First-principles data

According to r²SCAN+U, tetragonal La₂ZnO₄ (P4₂/ncm, No. 138) has a shear elastic modulus of 52 GPa and a Young's modulus of 138 GPa.